Calculated properties

DFT-r2SCAN run on RhCu2Al3 (P-3m1), (11-20) surface, 6.3 Å film finished: density of electronic states g(E) within roughly 0.2 eV on either side of the Fermi level = 0.374 states/eV per atom